Compound; Symmetry; Case; Theory; Remark; Result; experimental value
L12 Fe3Al; -; -; r²SCAN; -; "largest atomic moment 2.58 μB; magnetisation 1.74 T; size of the spin polarisation at Fermi level 47 %; lead of parallel spins over the best other order 136 meV per magnetic atom"; Fe3Al (Fm-3m): ordered moment 2.14 μB (for Fe, Fe I site), saturation magnetisation 1.1 T (293 K)
B2 ZrRu; -; (100) facet; r²SCAN; -; surface energy 2.42 J/m²; -
Cd3ZnSe4; P-43m; -; r²SCAN; -; volume 27.2 Å³ per atom; -
YZrFe4; F-43m; (210) facet; r²SCAN; -; surface energy 2.03 J/m²; -
lautite (CuAsS); -; -; r2SCAN+rVV10; -; "transmittance of daylight through a film 10 nm thick 37 %; plasmonic quality −ε1/ε2 at 633 nm 0.00; reflectance at 633 nm 35 %; contrast of the reflectance between polarisations at 633 nm 5 points"; -
Sr3(BO3)P; P6_3/mmc; (10-12) facet; r²SCAN; may be polar; surface energy 1.35 J/m²; -
Sr4Cu2O7; C2/m; temperature: 300; r2SCAN+U; -; "lattice thermal conductivity in its best direction at 300 K by the Boltzmann equation in r2SCAN+U 3.80 W/(m K); mean lattice thermal conductivity with one isotope of each element at 300 K by the Boltzmann equation in r2SCAN+U 3.14 W/(m K); share of the heat-carrying phonons' scattering that is by four-phonon collisions at 300 K by the Boltzmann equation in r2SCAN+U 8.7 %; free path beyond which half of the heat is carried at 300 K by the Boltzmann equation in r2SCAN+U 17.3 nm; lattice thermal conductivity along a at 300 K by the Boltzmann equation in r2SCAN+U 3.66 W/(m K); lattice thermal conductivity along b at 300 K by the Boltzmann equation in r2SCAN+U 3.57 W/(m K)"; -
CsZn4As3; P4/mmm; -; r2SCAN+rVV10; -; net magnetic moment 0.00 μB per atom; -
CuNbO3; C2/m; -; HSEsol; -; net magnetic moment 0.00 μB per atom; -
AlN; F-43m; -; r2SCAN+rVV10; -; net magnetic moment 0.00 μB per atom; -
Sr3PtZn3; Imm2; -; r²SCAN; -; "density 5.55 g/cm³; energy above competing phases 8 meV/atom; cohesive energy 2.67 eV/atom; states at Fermi level 0.50 per eV per atom"; -
Ta5Mn3; P4/mmm; (001) facet, non-spin-polarized; r²SCAN; -; surface energy 3.32 J/m²; -
InGaTe; P3m1; -; r2SCAN+rVV10; -; bulk modulus 36 GPa; -
FeBe5; F-43m; (211) facet; r²SCAN; -; surface energy 2.21 J/m²; -
LN-type ZnSnO3; -; -; r²SCAN; -; net magnetic moment 0.00 μB per atom; -
Ta2Se2S; P21/m; -; r²SCAN; -; bulk modulus 81 GPa; -